First-principles data

r²SCAN+rVV10//rev-vdW-DF2 run on CH3CH2O adsorbed on Ir(111) precovered with 1.9 (Cp) per nm², 1.61 nm² cell (remark: the same calculation in rev-vdW-DF2 missed its lab check on clean surfaces; the layer has a lower arrangement that the search missed) finished: formation energy w.r.t. CH₄(g) + H₂O(g) + H₂(g) = 1.59 eV
r2SCAN meta-GGA run on a Ga vacancy near the interface of pseudomorphic Al0.25Ga0.75N on GaN(0001), 4.2 Å into the Al0.25Ga0.75N from interface 1, the Ga face, (0001), of GaN against Al0.25Ga0.75N, at a site bonded to 4 N (remark: one site in one model; the defect moves or rebonds away from this site; not converged with the cell's size; a broken-symmetry spin state; the same calculation in HSE06 missed its lab check) finished: defect effective U parameter centered on charge state +2 = -0.76 eV
HSE06 hybrid DFT run on sinoite (Si₂N₂O), pair made of an Al-for-Si substitution and an Al-for-Si substitution, charge +1, spin 3/2, about C1 symmetry, nucleus: Al with 1 O at 1.67 Å and 3 N at 1.79 to 1.89 Å, part of the defect, 1.88 Å from the atom with the most spin (remark: the isotropic part lacks core polarization) finished: ²⁷Al isotropic hyperfine coupling constant = -15.8 MHz, ²⁷Al anisotropic hyperfine constant b (A∥ = a + 2b) = 0.37 MHz
r²SCAN+rVV10 run on Mn_5 on clean Si(100)-p(2×2) with buckled dimers, putative global minimum, unreacted with the surface (remark: this method missed its lab check; an atom lies within the surface; the intact adatom is only metastable; the flat form isn't level) finished: average adatom–adatom binding energy per atom of the cluster, isolated-adatom reference (positive = attractive) = 0.24 eV, dissociation energy for loss of one atom as an isolated adatom = 0.54 eV
PBEsol on HSE06 geometries run on alpha-Al₂O₃ [#167], Co interstitial defect, charge 0, spin 1/2, about C1 symmetry, nucleus: Al with 5 O at 1.81 to 2.22 Å and 1 Co at 2.07 Å, 2.07 Å from the atom with the most spin (remark: this charge is never the stable one; the isotropic part lacks core polarization) finished: ²⁷Al isotropic hyperfine coupling constant = -169 MHz, ²⁷Al anisotropic hyperfine constant b (A∥ = a + 2b) = -2.58 MHz
r2SCAN meta-GGA run on V_O defect in the interface region of Al₂O₃ on GaN(0001), interface 2, GaN (0001̄) (N face)/amorphous Al₂O₃, d = 1.1 Å into the Al₂O₃ (remark: one site in one model; one charge is only metastable; the glass itself may hold the carrier; the defect moves or rebonds away from this site; a lower structure may be missing; the same calculation in HSE06 missed its lab check) finished: Fermi level position above the GaN VBM where the stable charge state changes between +2 and 0 = 2.45 eV
r2SCAN meta-GGA run on Cu [#225], ordered W-for-Cu substitution (1 per 16 Cu sites), neutral Cu₁₅W cell with Im-3m symmetry, [110] tension, lateral contraction and shears free to relax finished: true stress at 8.1% elongation = 4.52 GPa, true stress at 8.8% elongation = 4.20 GPa, true stress at 10% elongation = 3.24 GPa
r²SCAN+rVV10//rev-vdW-DF2 run on Si₃H₈* → SiH₃SiH₂SiH₂* + H* on the Si-terminated NbSi₂(101̄2) surface with 7.8 CH₃O/nm² preadsorbed, slab cell with a surface area of 1.53 nm² (remark: the same calculation in rev-vdW-DF2 missed its lab check on clean surfaces' barriers; the barrier may be too high, as the path starts above the reactants' lowest state; the surface itself rearranges; the layer rearranges into a higher form than its reference, and a lower one may exist) finished: ETS relative to the gas-phase reactant = 1.52 eV